Interstitial H in delafossite CuInO2 (R-3m) was studied in r2SCAN+rVV10, against HSE06's band edges, where its EC − ED equals 0.85 eV, its Hi acceptor level above the VBM equals 1.73 eV and its depth of the defect's deepest level from the nearer band edge equals 0.85 eV.

Hydrogen at an interstitial site in SrSn₃S₄ (Cm) was studied in r2SCAN, against HSE06's band edges, where its EC − ED equals 0.46 eV, its Hi acceptor level above the VBM equals 1.14 eV and its depth of the defect's deepest level from the nearer band edge equals 0.46 eV.